Computed values

According to LDA, Ga3Al2N4As in R3m has a volume of 12.8 Å³ per atom.
At the GGA-PBE level, L1₁-ordered CuPt (ε_[0001] = -1%, uniaxial) shows a volume of 14.0 Å³ per atom.
According to GGA-PBE, Zn₂SeTe in No. 160 has a volume of 26.5 Å³ per atom.
At the PET-OMat-S (machine-learned potential) level, Si₂GeC in No. 1 shows a volume of 15.2 Å³ per atom.